DFT results

According to rev-vdW-DF2, CH3CCH3 adsorbed on Al/Cu-terminated θ-CuAl2(101) (remark: this method missed its lab check) has a formation energy (against CH4(g) and H2(g)) of 2.40 eV. According to TASK, a Ga vacancy near the Al2SiO5/GaN(0001) interface (3.5 Å into the GaN from interface 1, the Ga face, (0001), of GaN against Al2SiO5, at a site bonded to 4 N) (remark: one site in one model; shallow levels aren't counted; the defect moves or rebonds away from this site; includes a wider rearrangement of the stack) has a stable charge with the Fermi level at the VBM of GaN of 4 e and a stable charge with the Fermi level at the CBM of GaN of -3 e. At the ωB97X-D3(BJ) level, gaseous BMe2(Me-amd)⁻ (doublet, anion of: (N,N'-dimethylacetamidinato)dimethylborane) (remark: the ion is at best metastable) shows a zero-point energy of 5.625 eV. At the HSE06 on r2SCAN geometries level, an O atom (bonded to 2 In and 2 Zn; 3.06 Å from the defect) at interstitial H (charge -1; as H on metal; nearest metals Zn at 1.6 Å, Zn at 1.7 Å, Zn at 2.7 Å, In at 2.9 Å and Zn at 3.2 Å) in amorphous indium-zinc oxide (1:3 In:Zn) (remark: such values missed their lab check; a learned potential made the glass; usually not the lowest form at this charge; includes a lasting rearrangement of the glass) shows a quadrupole coupling C_Q of ¹⁷O of 1.40 MHz.